Calculated properties

Task: estimate the r²SCAN+rVV10 result for an O atom (bonded to C and Al) of intact adsorbed Al(OMe)3 on silanol-terminated SiO2 (α-cristobalite, (101) face) with 4.9 single ≡Si–OH sites per nm² (coverage 0.61 per nm²).
Answer: oxygen–carbon bond length 1.40 Å, oxygen–aluminum bond length 1.69 Å and vertical distance above the highest heavy atom of the adsorbate-free surface 2.8 Å